First-principles data

[r2SCAN] scandium trialuminide (Al3Sc) in Pm-3m, no. 221, W_{Al} defect (remark: not checked against measurements): ΔE_f relative to the most stable W site (Al-rich limit set by E_f = 0 for a native defect) = 1.56 eV, ΔE_f relative to the most stable W site (Sc-rich limit set by E_f = 0 for a native defect) = 0.00 eV, formation energy above that of the most favorable W site, for chemical potentials at the middle of their allowed range = 0.00 eV